compound  symmetry  case  theory  remark  result
rhombohedral SnSi8C  R3m  -0.8% [11-20] uniaxial strain  PET-OMat-S (machine-learned potential)  -  strain energy per atom 0.493 meV per atom; axial stress under uniaxial loading (tensile positive) -0.932 GPa
tetragonal Cu4Pd  P42/m  (001) plane strained biaxially by +2.4%, remaining dimensions unchanged  MEAM (force field)  -  strain energy per atom 13.25 meV per atom; average in-plane stress (tensile positive) 6.894 GPa
tetragonal W8Nb  I4/mmm  (001) plane strained biaxially by +3%, remaining dimensions unchanged  GFN1-xTB (tight binding)  -  strain energy per atom 55.93 meV per atom; average in-plane stress (tensile positive) 16.08 GPa
ZrTiTe4  P2/m  +2.4% biaxial strain in the (100) plane  rev-vdW-DF2  -  strain energy per atom 8.044 meV per atom; average in-plane stress (tensile positive) 1.962 GPa
Rb2GeClBr5  I4mm  +2.4% biaxial strain in the (001) plane  PET-MAD-S 1.6 (machine-learned potential)  -  strain energy per atom 1.695 meV per atom; average in-plane stress (tensile positive) 0.346 GPa
GeSe2  I-42d  -1.5% biaxial strain in the (110) plane  LDA  doubtful: it relaxed to a cell whose proportions differ from the given one's by over 8%  strain energy per atom 1.831 meV per atom; average in-plane stress (tensile positive) -0.776 GPa
In5Ga2AlN8  P3m1  +1.12% shear strain between [1-100] and [11-20]  r2SCAN  -  strain energy per atom 0.378 meV per atom; shear stress σs 0.777 GPa
akimotoite (MgSiO3)  R-3  -4.5% [1-100] uniaxial strain  PET-OMAD-S (machine-learned potential)  -  strain energy per atom 21.56 meV per atom; axial stress under uniaxial loading (tensile positive) -17.54 GPa
thoreaulite (SnTa2O6)  -  -1% [010] uniaxial strain  PBEsol  -  strain energy per atom 0.555 meV per atom; axial stress under uniaxial loading (tensile positive) -1.340 GPa
orthorhombic NiFe7  Pmmm  +2% biaxial strain parallel to (100)  PET-OMat-S (machine-learned potential)  -  strain energy per atom 4.791 meV per atom; average in-plane stress (tensile positive) 3.373 GPa
tetragonal ZnCdGeSe4  I-4  -1.5% biaxial strain parallel to (001)  PBEsol  -  strain energy per atom 3.003 meV per atom; average in-plane stress (tensile positive) -1.238 GPa
alpha-Ga2O3  R-3c  [11-20]–[1-100] shear strain: +2.25%  GFN1-xTB (tight binding)  -  strain energy per atom 0.792 meV per atom; shear stress σs 1.096 GPa
C2N2S  Pbca  +3% biaxial strain in the (100) plane  r2SCAN+D3(BJ)  -  strain energy per atom 1.908 meV per atom; average in-plane stress (tensile positive) 0.573 GPa; harmonic mean of the directional hole effective masses 5.016 m0
orthorhombic Ga3In3PSb5  Pmm2  (001) plane strained biaxially by -3.6%, remaining dimensions unchanged  PBEsol  doubtful  strain energy per atom 32.89 meV per atom
tetragonal NiFe2Mn  P4/mmm  (001) plane strained biaxially by +1.6%, remaining dimensions unchanged  MACE-MPA-0 (machine-learned potential)  -  strain energy per atom 6.327 meV per atom; average in-plane stress (tensile positive) 5.456 GPa
SrO2  C2/c  +1.5% shear strain between [010] and [001]  vdW-DF-cx  -  strain energy per atom 0.330 meV per atom; shear stress σs 0.484 GPa